Computed values

r2SCAN+rVV10//rev-vdW-DF2 predicts that SiH4(ads) on Mo3Si(110) with Si termination and a precoverage of 17.7 Si/nm² (1.35 nm² cell) (remark: the same calculation in rev-vdW-DF2 missed its lab check on clean surfaces; the search may have missed a lower arrangement of the layer) has an adsorption energy, with more negative values meaning stronger binding of -0.32 eV.